At the r2SCAN+U level, CrEu2O3 (space group Immm) shows a Fermi-level density of states of 0.68 per eV per atom.

At the r2SCAN level, Ga2Ca (space group Imma) shows a Fermi-level density of states of 0.26 per eV per atom.

At the r2SCAN level, CoFeSrGe2 (space group I-4m2) shows a Fermi-level density of states of 0.43 per eV per atom.

At the r2SCAN+rVV10 level, ordered YSb0.25As0.5P0.25 (space group P2/m) shows a Fermi-level density of states of 0.087 per eV per atom.

At the r2SCAN+rVV10 level, SnLa7Cl12 (space group R-3) shows a Fermi-level density of states of 0.092 per eV per atom.

According to r2SCAN, ZnAgPd6 (space group C2/m) has a Fermi-level density of states of 0.84 per eV per atom.

According to r2SCAN+rVV10, AmTh2As3 (space group Immm) has a Fermi-level density of states of 0.39 per eV per atom.

At the r2SCAN level, Zn2Ag3 (space group Immm) shows a Fermi-level density of states of 0.25 per eV per atom.

According to r2SCAN, Ga2AgSr (space group Cmcm) has a Fermi-level density of states of 0.34 per eV per atom.

According to r2SCAN, Mn4VTa5 (space group P4/mmm) has a Fermi-level density of states of 0.41 per eV per atom.

At the r2SCAN level, GaNi4Sc5 (space group P4/mmm) shows a Fermi-level density of states of 0.63 per eV per atom.

At the r2SCAN level, Y2RhAu3Al4 (space group P-4m2) shows a Fermi-level density of states of 0.53 per eV per atom.

At the r2SCAN+rVV10 level, InGeTe3 (space group P2_1/m) shows a Fermi-level density of states of 0.30 per eV per atom.

At the r2SCAN level, Ti10Si3As3 (space group P-62m) shows a Fermi-level density of states of 0.67 per eV per atom.

At the r2SCAN level, Cs4RbU3O12 (space group Im-3m) shows a Fermi-level density of states of 0.52 per eV per atom.

According to r2SCAN, Al2IrTa3C (space group Fd-3m) has a Fermi-level density of states of 0.31 per eV per atom.

According to r2SCAN, ordered ZrZnIn0.5Al0.5 (space group P-6m2) has a Fermi-level density of states of 0.34 per eV per atom.

At the r2SCAN level, LaPdCu2 (space group Cmcm) shows a Fermi-level density of states of 0.40 per eV per atom.

According to r2SCAN+rVV10, AsP (space group P-3m1) has a Fermi-level density of states of 0.058 per eV per atom.

According to r2SCAN, GaScLa (space group Pnma) has a Fermi-level density of states of 0.14 per eV per atom.

At the r2SCAN level, In2Pt3Mg3 (space group P6_3/mcm) shows a Fermi-level density of states of 0.35 per eV per atom.

At the r2SCAN level, Y2Co2Zn15 (space group R-3m) shows a Fermi-level density of states of 0.32 per eV per atom.

At the r2SCAN+rVV10 level, InCr2V2Te8 (space group Imm2) shows a Fermi-level density of states of 0.18 per eV per atom.

According to r2SCAN, Sn2PdNiSr (space group I-4m2) has a Fermi-level density of states of 0.58 per eV per atom.